| Crystal | Symmetry | Functional | Cell volume per atom [Å³ per atom] |
|---|---|---|---|
| potassium rubidium copper phosphide (KRb₂Cu₃P₂) | R3̄m, no. 166 | N12 | 24.5 |